First-principles data

diamond cubic silicon (Fd-3m), interstitial gold atom, net spin 1 μB at charge 0 and 0 μB at charge -1, in a metastable form at charge -1
functional: r2SCAN
remark: one charge is never the lowest (negative U); one charge would lose its carrier to a band; such values missed their lab check
PL FWHM (0 K, hole capture, initial charge -1): 0.04 eV

monoclinic HfO2 (P21/c), Ni on Hf's site, net spin 1 μB at charge +1 and 2 μB at charge 0
functional: HSE06
remark: the same atoms are lower as another defect; the spin is unsure; such values missed their lab check
free-to-bound emission linewidth at 0 K (electron capture in charge state +1): 0.59 eV

quartz (silicon dioxide) (P3_221), interstitial silver atom, net spin 1 μB at charge 0 and 0 μB at charge -1, in a metastable form at charge -1
functional: r2SCAN
remark: one charge is never the lowest (negative U); such values missed their lab check
PL FWHM (0 K, hole capture, initial charge -1): 0.63 eV

4H-SiC (P63mc), Mo on Si's site, on the quasi-cubic site of Si, net spin 0 μB at charge +2 and 1 μB at charge +1
functional: DD-r2SCAN
remark: such values missed their lab check
free-to-bound emission linewidth at 0 K (electron capture in charge state +2): 0.40 eV

β-silicon nitride, nitrogen self-interstitial, net spin 1 μB at charge 0 and 0 μB at charge -1, in a metastable form at charge 0
functional: HSE06
remark: such values missed their lab check
free-to-bound emission linewidth at 0 K (electron capture in charge state 0): 0.68 eV

β-gallia, oxygen-site tellurium, on the O site with 3 Ga neighbours at a mean 1.91 Å, net spin 0 μB at charge +6 and 1 μB at charge +5, in a metastable form at charge +6
functional: HSE06
remark: it has rearranged away from the named sites; the same atoms are lower as another defect; one charge is never the lowest (negative U); an unsure charge correction; such values missed their lab check
free-to-bound emission linewidth at 0 K (electron capture in charge state +6): 0.52 eV

α-gallium(III) nitride, nitrogen-site arsenic, net spin 1 μB at charge +1 and 0 μB at charge 0
functional: HSE06
remark: such values missed their lab check
free-to-bound emission linewidth at 0 K (electron capture in charge state +1): 0.39 eV